Computed values

Compound  Space group  System  Method  Remark  Result
In4PAs2Sb  I-42m  (100) facet, slab thickness = 15.4 Å  HSE  doubtful  work function 4.51 eV
Fe4Pt3Pd2  C2/m  (001) facet, slab thickness = 23.0 Å  GGA-PBEsol  -  net moment 1.53 μB per atom
ordered Hf0.5Ti1.5Ga  Pmc2_1  neutral interstitial Ti (Ti_i), vs. pure elements, 24 atoms/cell  r²SCAN  -  defect formation energy 2.29 eV
IrCu8  I4/mmm  (110) facet, slab thickness = 10.8 Å  r²SCAN  -  mean distance to the nearest neighbour 2.501 Å; distance between the film's outermost nuclei 8.945 Å; shortest distance between two atoms 2.480 Å
Sr5N2S2  C2/m  -  PET-MAD-S 1.6 (machine-learned potential)  -  bulk modulus 53 GPa
Hf3ZrC4  Pm-3m  neutral Zr vacancy, 32-atom cell  mBEEF  doubtful: the cell's symmetry or starting geometry may have kept it from a lower structure  density of states within about 0.4 eV of the Fermi level 0.225 states/eV per atom
WPt8  I4/mmm  (001) facet, slab thickness = 3.9 Å  WC  -  density of states within about 0.2 eV of the Fermi level 0.920 states/eV per atom
RhBiS2  R-3m  neutral Rh-on-Bi antisite, 28-atom cell, from the pure elements  r²SCAN  -  defect formation energy -0.13 eV
Y2SiS  I4_1/amd  (100) facet, slab thickness = 11.2 Å  GGA-PBEsol  -  work function 3.82 eV
TaReS4  P-1  substitutional Br impurity at the S site (Br_S) (site 3 of 4), 1 of 24 replaced  optB88-vdW  -  density of states within about 0.4 eV of the Fermi level 0.274 states/eV per atom
scandium orthotantalate  Pmn2_1  -  MACE-MPA-0 (machine-learned potential)  -  volume 19.9 Å³ per atom
LaGa4Al  Cmcm  (110) facet, slab thickness = 8.6 Å  LDA  doubtful: it includes the strain energy of another functional's geometry  surface energy 0.82 J/m²
Fe6ZrGe4  R-3m  -  optB86b-vdW  not the ground state  net moment 1.17 μB per atom
TiPtNiZn  I-4m2  -  GGA-PBEsol  -  elastic constant C33 290.6 GPa; elastic constant C44 95.91 GPa; Poisson's ratio (Hill average) 0.349
Ir2CuZn5  I4/mmm  neutral antisite Cu on the Zn sublattice (Cu_Zn) (next to 4 Ir and 8 Zn), supercell of 32 atoms  r²SCAN+SOC  -  density of states within about 0.4 eV of the Fermi level 0.306 states/eV per atom
NaCl-type scandium monoselenide  -  substitutional Zn impurity at the Sc site (Zn_Sc), 1 of 16 replaced  vdW-DF-cx  -  density of states within about 0.4 eV of the Fermi level 0.593 states/eV per atom